Within HSE06 hybrid DFT, the Ti2Pd5 (001) surface (space group C2/c) (thickness t = 7.1 Å) is found to have a work function Φ of 4.02 eV.
Within HSE12, the MgGaAs (001) surface (space group C2) (thickness t = 15.0 Å) is found to have a work function Φ of 3.30 eV.
Within HSE06 hybrid DFT, the IrBi2 (001) surface (space group C2/m) (thickness t = 17.5 Å) is found to have a work function Φ of 3.91 eV.
The (001) surface of NiCu2Sn4 (space group C2/m) (5.1 Å film) was studied in DFT-LDA (remark: doubtful), where its work function Φ equals 4.47 eV.
Within r²SCAN+rVV10, the NbRuNiAl (100) surface (space group I-4m2) (thickness t = 8.0 Å) is found to have a work function Φ of 4.44 eV.
Within GAM, the ordered Ba0.5Ca0.5As (11-20) surface (space group P-6m2) (thickness t = 14.2 Å) (remark: doubtful) is found to have a work function Φ of 2.59 eV.
Within DFT (PBEsol), the (10-10) surface of ZnRhF6 (space group R-3) (7.2 Å film) is found to have a work function Φ of 7.89 eV.
the Pt2PdCu3 (110) surface (space group P4/mmm) (thickness t = 5.8 Å) was studied in r2SCAN meta-GGA, where its work function Φ equals 5.15 eV.
Within r2SCAN meta-GGA, a slab cut parallel to the (11-20) plane of ScMoC2 (roughly 8 angstroms thick, using the ordered phase's crystallographic axes, outermost scandium atoms replaced by hafnium) (remark: doubtful) is found to have a work function Φ of 3.94 eV.
Within HSE06 hybrid DFT, the (101) surface of Ti3WIr2 (space group P4/mmm) (8.8 Å film) is found to have a work function Φ of 4.03 eV.
the HfTi2C2 (11-20) surface (space group R-3m) (thickness t = 7.9 Å) was studied in r²SCAN+SOC, where its work function Φ equals 3.25 eV.
Within HSE06 hybrid DFT, the iron tetraboride (10-10) surface (space group P63/mmc) (thickness t = 4.9 Å) is found to have a work function Φ of 4.35 eV.
Within DFT (PBEsol), the BaIr2BAs (100) surface (space group I4mm) (thickness t = 11.9 Å) is found to have a work function Φ of 3.79 eV.
The (100) surface of HfPdGa2 (space group Pnma) (9.8 Å film) was studied in HSE06 hybrid DFT, where its work function Φ equals 4.21 eV.
the La2ScAg (110) surface (space group P4mm) (thickness t = 10.0 Å) was studied in WC, where its work function Φ equals 2.25 eV.
The (010) surface of Pd3CuGa2 (space group Ibam) (13.1 Å film) was studied in r2SCAN meta-GGA, where its work function Φ equals 4.73 eV.
the AgS2 (001) surface (space group Pa-3) (thickness t = 15.3 Å) was studied in BEEF-vdW, where its work function Φ equals 5.46 eV.
the Pt5In (010) surface (space group Cmmm) (thickness t = 6.0 Å) was studied in r²SCAN-L, where its work function Φ equals 5.39 eV.
Within optB88-vdW, a slab cut parallel to the (001) plane of Y5AuTe4 (film thickness ~9 Å, plane indexed on the ordered lattice) is found to have a work function Φ of 3.43 eV.
the RhPt2Ga2 (10-10) surface (space group P-3m1) (thickness t = 10.7 Å) was studied in HSE06 hybrid DFT, where its work function Φ equals 4.55 eV.
Within r2SCAN meta-GGA, the TiSiGe (010) surface (space group Fdd2) (thickness t = 8.6 Å) is found to have a work function Φ of 3.71 eV.
Within r2SCAN meta-GGA, the In3AsSb2 (010) surface (space group Cmc21) (thickness t = 9.3 Å) is found to have a work function Φ of 4.32 eV.
the BaMg3 (10-11) surface (space group P63/mmc) (thickness t = 8.2 Å) was studied in r2SCAN meta-GGA, where its work function Φ equals 2.90 eV.
A slab cut parallel to the (10-11) plane of LaZn2As2 (roughly 10 angstroms thick, using the ordered phase's crystallographic axes, outermost zinc atoms replaced by gallium) was studied in HSE06 hybrid DFT, where its work function Φ equals 3.54 eV.
The (101) surface of Rh4Ni (space group I4/mmm) (7.9 Å film) was studied in DFT (PBEsol), where its work function Φ equals 4.65 eV.
Within HSE06 hybrid DFT, the LaCo2Ga5 (100) surface (space group Immm) (thickness t = 7.9 Å) is found to have a work function Φ of 4.37 eV.
Within mBEEF, the InAu2SbBi2 (11-20) surface (space group R3m) (thickness t = 7.1 Å) is found to have a work function Φ of 4.47 eV.
the CuGe2As3 (010) surface (space group Imm2) (thickness t = 17.7 Å) was studied in r2SCAN meta-GGA, where its work function Φ equals 4.68 eV.
Within BLYP, the (100) surface of Co3Si (space group I4/mmm) (5.3 Å film) is found to have a work function Φ of 4.17 eV.
A 2D slab of WSnS2Te2 (space group Cm) (number of layers: 3) was studied in HSE12s (remark: doubtful), where its work function Φ equals 5.51 eV.
the Na2TaVSe4 (11-20) surface (space group P-6m2) (thickness t = 6.9 Å) was studied in r²SCAN+D3(BJ)-ATM, where its work function Φ equals 3.73 eV.
the Ti6CoCu5 (010) surface (space group Cmm2) (thickness t = 12.9 Å) was studied in DFT (PBEsol), where its work function Φ equals 4.32 eV.